AlAg2Ti, thin film exposing the (110) face, t ≈ 8 Å, outermost Ti atoms replaced with W / rMS-RPBEl (remark: doubtful) / density of states within about 0.2 eV of the Fermi energy 0.791 states/eV per atom
BiCuSr [#129] / PET-OMat-S (machine-learned potential) / B0 39 GPa
NbAlSr2O6 [#225], palladium incorporated on the niobium sublattice, sublattice concentration 1/4 / DFT (r2SCAN) / calculated largest energy gap near the Fermi level 2.219 eV / calculated gap between the highest occupied and lowest unoccupied levels 0.000 eV
Y3Te2Se(1 0 0) [#139], 8.4 Å slab / r2SCAN+SOC / calculated bandgap 0.00 eV
Zn3Sc2Si [#69], neutral vacancy on the scandium sublattice (next to 2 Sc, 2 Si and 10 Zn), 36-atom simulation cell, with respect to the elemental phases / PET-OMat-S (machine-learned potential) / ΔEf 2.39 eV
InSc5N6 [#47] / HISS / calculated largest energy gap near the Fermi level 2.085 eV / calculated gap between the highest occupied and lowest unoccupied levels 2.085 eV
ordered Cd0.8Hg0.2S0.8Se0.2 [#8], neutral vacancy on the sulfur sublattice (site 2 of 4), 30-atom simulation cell, with respect to the elemental phases / optB88-vdW (remark: doubtful: it includes the strain energy of another functional's geometry) / ΔEf 2.63 eV
clausthalite (PbSe), zirconium incorporated on the lead sublattice, sublattice concentration 1/16 / rev-vdW-DF2 (remark: doubtful: it includes the strain energy of another functional's geometry) / substitution energy -0.72 eV
FePt4 [I4/m], (100) surface, 6.1 Å film / HSE12s / density of states within about 0.2 eV of the Fermi energy 0.446 states/eV per atom / spin polarization ratio near the Fermi energy -11.87 % / largest single-site spin moment (m_max) 3.900 μ_B
ZnCo2Sc [#63] / DFT (PBEsol) / ΔEf -0.21 eV/atom
CuAg3F8 [#166], zinc incorporated on the copper sublattice, sublattice concentration 1/4 / PET-OMat-S (machine-learned potential) / substitution energy -1.98 eV
InCo2Nb2(1 0 0) [#127], 10.5 Å slab / DFT (PBEsol) / work function φ 4.20 eV
ordered In0.75Al0.25P0.75As0.25 [#8], neutral indium antisite on the aluminum site (next to 3 As and 1 P), 32-atom simulation cell, with respect to the elemental phases / DFT-LDA (remark: doubtful: it includes the strain energy of another functional's geometry) / ΔEf 0.63 eV
PtCaSr [#216], neutral vacancy on the platinum sublattice, 48-atom simulation cell, with respect to the elemental phases / DFT (PBEsol) / ΔEf 2.18 eV
Zr2Hf2C3(0 0 1) [#2], 5.6 Å slab / DFT (r2SCAN) / work function φ 2.99 eV
Sn3K2Te5(1 0 0) [#12], 13.6 Å slab / HISS (remark: doubtful: it includes the strain energy of another functional's geometry) / surface energy γ 0.08 J/m^2